Task: estimate the CCSD(T)//PBE0-D3(BJ) result for the gas-phase reaction TaCl4(SH) → TaCl4 + SH (remark: not checked against measurements).
Answer: bond dissociation enthalpy at 298 K 276.2 kJ mol⁻¹

Q: What does RPBE//PBE0-D3(BJ) give for the gas-phase reaction CH3C(CH2)NC(CH3)NC(CH3)CH3 → CH3C(CH2)NCCH3 + CH3C(CH3)N (remark: not checked against measurements)?
A: The enthalpy of reaction at 298 K is 267.1 kJ mol⁻¹.